* ZrO2 [P42/nmc]: B3PW91 computed lowest direct bandgap 5.965 eV; vs lab value: ZrO2 (tetragonal, P42/nmc): smallest direct gap = 5.87 eV (film, nanostructure, 5 nm layers in Al2O3 nanolaminate, Al2O3 absorption subtracted, optical transmission and reflection)
* BaSrIrO4 [No. 107]: MACE-MPA-0 (machine-learned potential) bulk modulus B 113 GPa